{"formula": "WSi2C3", "sg": "Imm2, No. 44", "case": "uniaxial [001] strain of +1.5%", "xc": "PET-OMat-S (machine-learned potential)", "lowest optical phonon at the zone centre (negative if imaginary) [cm⁻¹]": 149.2}
{"formula": "Mg2Co3Ga", "sg": "R-3m", "case": "+2% biaxial strain in the (0001) plane", "xc": "r2SCAN", "magnetic moment [μB per atom]": 0.71}